Simulation summary

At the PET-MAD-S 1.6 (machine-learned potential) level, FrK3Br4 (Cmmm) shows a Voigt–Reuss–Hill shear modulus of 7.32 GPa, a polycrystalline Young's modulus (Hill) of 18.37 GPa, a ν_VRH of 0.255, a polycrystalline P-wave velocity of 2.567 km/s, a polycrystalline shear wave velocity of 1.472 km/s and a Debye temperature derived from elastic moduli of 141.7 K.
At the DFT-HSE06 level, Sc3Se2S2 (No. 12) ((001) in-plane biaxial strain of +3%) shows a min. optical phonon freq. at Γ (imag. as negative) of 99.19 cm⁻¹.
At the MGGAC level, HfGeO4 (No. 18) shows a computed E_gap of 4.24 eV.
At the PET-OMat-S (machine-learned potential) level, CoAu3 (R-3m) shows a B_0 of 134 GPa.
At the r2SCAN+D3(BJ) level, ScPd5Sb (No. 123) shows a volume of 16.8 Å3/atom.
At the optB88-vdW level, TiMo3Se2Te6 (No. 156) (uniaxially strained by +1% along [1-100]) shows a computed E_gap of 0.00 eV.
According to DFT-r2SCAN, Ti2Pt2Ni2InAl (No. 115) (under 3 GPa) (remark: without LO-TO splitting) has a highest phonon wavenumber at q = 0 (without LO–TO splitting) of 336 cm⁻¹.
According to DFT-PBEsol, InGaSbAs (No. 129) has a frequency of the highest optical mode at Γ in the computed cell of 166.6 cm⁻¹.
At the DFT-r2SCAN level, Mg2Zn3HgO6 (No. 5) shows an electron band mass of 0.23 m_0.
At the HISS+SOC level, BaMg2N2 (No. 164) shows a volume of 15.4 Å3/atom.
At the MACE-MPA-0 (machine-learned potential) level, HfZrSnN (No. 187) shows a B_0 of 162 GPa.
At the DFT-r2SCAN level, La2FeAlO6 (No. 87) (remark: not the ground state) shows a directionally averaged hole effective mass (harmonic mean) of 1.542 m_0 and a largest on-site spin moment of 4.037 μ_B.